Computed values

SmSeO3Cl in Pnma, (001)-oriented surface, terminated by OCl over Se, from the bulk band edges
functional: r2SCAN
remark: 4f levels left out
E_vac − E_CBM: 2.62 eV

ordered MgTe0.75Se0.25 in P-4m2, (001)-oriented surface, terminated by half a layer of Mg over Te, Mg and Se, from the bulk band edges
functional: r2SCAN+rVV10
E_vac − E_CBM: 4.34 eV

Zn3TeSe2 in Cc, (33-1)-oriented surface, terminated by Zn2TeSe2 over Zn, from the bulk band edges
functional: r2SCAN+rVV10
E_vac − E_CBM: 3.93 eV

AgAlTeS in Cc, (110) surface, ending in Ag over Te, from the bulk band edges
functional: HSE06
E_vac − E_CBM: 3.28 eV

V2CuBaO7 in Pnma, (100)-oriented surface, terminated by Ba over 2 O, from the bulk band edges
functional: HSE06
E_vac − E_CBM: 2.02 eV

Hg2GeO4 in Fddd, (100) surface, ending in 2 O over Hg2Ge, from the bulk band edges
functional: r2SCAN
E_vac − E_CBM: 5.50 eV

Mg2CaAs2 in P-3m1, (10-12)-oriented surface, terminated by half a layer of Ca over Mg, from the bulk band edges
functional: r2SCAN
E_vac − E_CBM: 1.89 eV

stillwellite-type BaBAsO5, (10-10)-oriented surface, terminated by O over O and BaAs, from the bulk band edges
functional: r2SCAN
E_vac − E_CBM: 2.71 eV